Calculated properties

Q: What does r2SCAN+rVV10 give for O vacancy near the amorphous Al<sub>2</sub>O<sub>3</sub>/amorphous InGaZn<sub>4</sub>O<sub>7</sub> interface (2.6 Å into the amorphous InGaZn4O7 from interface 2, total charge 0, reaction: the O vacancy + H2 → 2 H on its cations) (remark: one path at one site in one model; not checked against measurements)?
A: The transition-state energy, E<sub>TS</sub>, with the bare neutral site and H<sub>2</sub> in the gas phase as the energy zero is 1.59 eV and the final-state energy, E<sub>FS</sub>, with the bare neutral site and H<sub>2</sub> in the gas phase as the energy zero is 0.40 eV.

Q: What does scalar-relativistic MP2 give for a two-atom system of uncharged P and Ga in free space (lowest electronic state found, head-on collision, by centre-of-mass energy) (remark: not checked against measurements)?
A: The internuclear separation at closest approach for E = 1000 eV is 0.4844 angstrom and the internuclear separation at closest approach for E = 3000 eV is 0.3221 angstrom.

Task: estimate the RPBE ΔSCF on r2SCAN+rVV10 geometries result for a Cl atom (bonded to Mo, and to Cu of the surface; one of 2 alike) of intact adsorbed MoCl5 on bare Cu(111) (coverage 1.14 per nm²) (remark: its lab check passed, but had no case like this; may include a change of magnetic state).
Answer: E<sub>B</sub>(Cl 2p3/2) (E<sub>F</sub> = 0, calibrated to one experimental line) 198.37 eV

Q: What does transition-state theory on rev-vdW-DF2//r2SCAN+rVV10 (no better than guessing on published processes) give for the initial uptake of SiH4 with no inhibitor on clean silicon (100) with p(2×2) buckled dimers versus amorphous SiO<sub>2</sub> with OH groups at a density of 4.1 nm⁻² (precursor at 10 Pa) (remark: this method missed its lab check on sticking probabilities; first steps on ideal surfaces, not a film's selectivity; one patch of a glass that a learned potential made; the limits are for a further step that takes 1 s or no time; the slab has a lower form; this approach missed its lab check on selectivity)?
A: The log10(uptake rate on bare Si / uptake rate on SiO<sub>2</sub>) at 600 °C (lower bound) is 5.7 and the upper limit of the log10 uptake rate ratio, bare Si vs. SiO<sub>2</sub>, at 600 °C is 7.2.